Computed values

We ran r2SCAN+rVV10 with HSE06 band edges on the CuRhO₂(101̄4) [R3̄m]/AgAlTe₂(101) [I4̄2d] interface and found that its hole barrier from CuRhO₂ into AgAlTe₂ is -0.788 eV and its electron barrier from AgAlTe₂ into CuRhO₂ is -0.459 eV.
When Pna21 MgGeN2(010) on Cmcm Ta3N5(110) is calculated with r2SCAN+rVV10, the W_sep is 1.73 J m-2, the shortest distance across the interface is 1.88 Å and the interface dipole barrier is -0.303 eV.
When the BiVO₄(010) [C2/c]/BaO₂(001) [I4/mmm] interface is calculated with r2SCAN+rVV10 with HSE06 band edges, the hole barrier from BiVO₄ into BaO₂ is -1.74 eV and the electron barrier from BaO₂ into BiVO₄ is -2.45 eV.
We ran r2SCAN+rVV10 on CuAlO₂(011̄2) [R3̄m]/GeTe(112̄0) [R3m] and found that its W_sep is 0.571 J m-2, its shortest distance across the interface is 2.52 Å and its interface dipole barrier is -0.222 eV.